First-principles data

When rhombohedral Fe<sub>3</sub>VTa<sub>2</sub> (R-3m) is calculated with DFT-r2SCAN, the nearest neighbours (Fe–Fe) is 2.44 Å, the nearest neighbours (V–Fe) is 2.44 Å and the nearest neighbours (Ta–Fe) is 2.85 Å.
We ran DFT-r2SCAN on Sr2(Se2O5)(SeO3) (P-1) and found that its nearest neighbours (Se–O) is 1.64 Å and its nearest neighbours (Sr–O) is 2.46 Å.
When C7H8O2S2 (P21/c) is calculated with r²SCAN+rVV10, the nearest neighbours (C–H) is 1.09 Å, the nearest neighbours (O–S) is 1.45 Å and the nearest neighbours (C–S) is 1.83 Å.
We ran DFT-r2SCAN on orthorhombic In<sub>2</sub>ZnIr<sub>2</sub>RhY<sub>3</sub> (Amm2) and found that its nearest neighbours (Rh–Zn) is 2.64 Å, its nearest neighbours (Rh–In) is 2.72 Å, its nearest neighbours (Ir–Zn) is 2.76 Å, its nearest neighbours (Y–Ir) is 2.93 Å and its nearest neighbours (Y–Rh) is 2.93 Å.
We ran DFT-r2SCAN on orthorhombic PtCo<sub>3</sub> (Cmmm) and found that its nearest neighbours (Co–Co) is 2.57 Å and its nearest neighbours (Co–Pt) is 2.57 Å.
We ran DFT-r2SCAN on tetragonal Ga<sub>3</sub>PdLa (I4mm) and found that its nearest neighbours (Pd–Ga) is 2.48 Å and its nearest neighbours (La–Ga) is 3.23 Å.
We ran DFT-r2SCAN on orthorhombic Ru<sub>2</sub>MoB<sub>4</sub> (Immm) and found that its nearest neighbours (B–B) is 1.81 Å, its nearest neighbours (Ru–B) is 2.19 Å and its nearest neighbours (Mo–B) is 2.41 Å.
When hexagonal Ni<sub>12</sub>Ho<sub>2</sub>P<sub>7</sub> (P-6) is calculated with DFT-r2SCAN, the nearest neighbours (Ni–P) is 2.13 Å and the nearest neighbours (Ho–P) is 2.84 Å.
We ran DFT-r2SCAN on tetragonal CuAgAsS<sub>4</sub> (I-4) and found that its nearest neighbours (As–S) is 2.19 Å, its nearest neighbours (Cu–S) is 2.26 Å and its nearest neighbours (Ag–S) is 2.52 Å.
When Ag2Zn2Ga3 (C2/m) is calculated with DFT-r2SCAN, the nearest neighbours (Ga–Ga) is 2.57 Å, the nearest neighbours (Ag–Zn) is 2.61 Å and the nearest neighbours (Ag–Ga) is 2.68 Å.
We ran DFT-r2SCAN on hexagonal In<sub>3</sub>Ti<sub>3</sub>Hf (P6<sub>3</sub>/m) and found that its nearest neighbours (Ti–In) is 2.81 Å and its nearest neighbours (Hf–In) is 3.01 Å.
When monoclinic Pt<sub>8</sub>Ni<sub>2</sub>Ta (C2/m) is calculated with DFT-r2SCAN, the nearest neighbours (Ni–Pt) is 2.64 Å, the nearest neighbours (Pt–Pt) is 2.70 Å and the nearest neighbours (Ta–Pt) is 2.73 Å.
When orthorhombic HgSrBaSb<sub>2</sub> (Cmc2<sub>1</sub>) is calculated with r²SCAN+rVV10, the nearest neighbours (Hg–Sb) is 2.89 Å, the nearest neighbours (Sr–Sb) is 3.27 Å and the nearest neighbours (Ba–Sb) is 3.44 Å.
We ran DFT-r2SCAN on tetragonal Pd<sub>9</sub>ZrTe<sub>2</sub> (P4/mmm) and found that its nearest neighbours (Pd–Pd) is 2.79 Å, its nearest neighbours (Zr–Pd) is 2.79 Å and its nearest neighbours (Pd–Te) is 2.82 Å.
We ran DFT-r2SCAN on hexagonal MnScGe (P-62m) and found that its nearest neighbours (Mn–Ge) is 2.56 Å and its nearest neighbours (Sc–Ge) is 2.81 Å.
We ran r²SCAN+U+rVV10 on cubic CrCs<sub>2</sub>Br<sub>6</sub> (Fm-3m) and found that its nearest neighbours (Cr–Br) is 2.51 Å and its nearest neighbours (Cs–Br) is 3.73 Å.
We ran DFT-r2SCAN on orthorhombic Ga<sub>3</sub>Ag<sub>2</sub>Ba (Cmcm) and found that its nearest neighbours (Ga–Ga) is 2.61 Å, its nearest neighbours (Ag–Ga) is 2.65 Å and its nearest neighbours (Ba–Ga) is 3.48 Å.
When orthorhombic PdRh<sub>2</sub>Mg<sub>5</sub> (Pbam) is calculated with DFT-r2SCAN, the nearest neighbours (Mg–Pd) is 2.61 Å and the nearest neighbours (Mg–Rh) is 2.72 Å.
When C40H28MnN2O6 (P-1) is calculated with r²SCAN+rVV10, the nearest neighbours (H–C) is 1.08 Å, the nearest neighbours (C–O) is 1.26 Å, the nearest neighbours (N–C) is 1.34 Å, the nearest neighbours (C–C) is 1.38 Å and the nearest neighbours (Mn–O) is 2.13 Å.
When orthorhombic AlGaAg<sub>5</sub> (Cmcm) is calculated with DFT-r2SCAN, the nearest neighbours (Ag–Ga) is 2.50 Å and the nearest neighbours (Ag–Al) is 2.68 Å.
We ran r²SCAN+rVV10 on monoclinic BiCa<sub>3</sub>P (P2/m) and found that its nearest neighbours (Ca–P) is 2.73 Å and its nearest neighbours (Ca–Bi) is 3.24 Å.
We ran DFT-r2SCAN on Y4NiSeS2 (P2/m) and found that its nearest neighbours (Y–Ni) is 2.72 Å, its nearest neighbours (Y–S) is 2.75 Å and its nearest neighbours (Y–Se) is 2.86 Å.
We ran DFT-r2SCAN on cubic ZnNiCoV (F-43m) and found that its nearest neighbours (Co–Zn) is 2.48 Å and its nearest neighbours (V–Ni) is 2.48 Å.
We ran DFT-r2SCAN on La4RuSb (P21/m) and found that its nearest neighbours (La–Ru) is 2.68 Å and its nearest neighbours (La–Sb) is 3.32 Å.
When Sc4RuPd2Sn (R-3m) is calculated with DFT-r2SCAN, the nearest neighbours (Sc–Ru) is 2.68 Å, the nearest neighbours (Sc–Pd) is 2.78 Å and the nearest neighbours (Sc–Sn) is 2.97 Å.
When Ta5Nb4Ru (P4/mmm) is calculated with DFT-r2SCAN, the nearest neighbours (Ta–Ru) is 2.78 Å and the nearest neighbours (Ta–Nb) is 2.83 Å.
When orthorhombic NbTi<sub>2</sub> (Pmmn) is calculated with DFT-r2SCAN, the nearest neighbours (Ti–Ti) is 2.75 Å and the nearest neighbours (Ti–Nb) is 2.77 Å.
When tetragonal PtCoSi<sub>4</sub> (P4/mmm) is calculated with DFT-r2SCAN, the nearest neighbours (Co–Si) is 2.31 Å and the nearest neighbours (Pt–Si) is 2.48 Å.
We ran DFT-r2SCAN on trigonal Ga<sub>2</sub>Rh<sub>3</sub>Cr (P-3m1) and found that its nearest neighbours (Rh–Ga) is 2.56 Å and its nearest neighbours (Cr–Rh) is 2.61 Å.
When KAl9O14 (P21/c) is calculated with DFT-r2SCAN, the nearest neighbours (Al–O) is 1.73 Å and the nearest neighbours (K–O) is 2.85 Å.
We ran r²SCAN+U on Rb3SrPu2O9 (Cm) and found that its nearest neighbours (Pu–O) is 1.92 Å, its nearest neighbours (Sr–O) is 2.42 Å and its nearest neighbours (Rb–O) is 3.00 Å.
When orthorhombic ordered In<sub>1.5</sub>Ga<sub>1.5</sub>Sn<sub>4</sub> (Immm) is calculated with DFT-r2SCAN, the nearest neighbours (Ga–Ga) is 2.66 Å, the nearest neighbours (Ga–Sn) is 2.92 Å and the nearest neighbours (In–Sn) is 3.23 Å.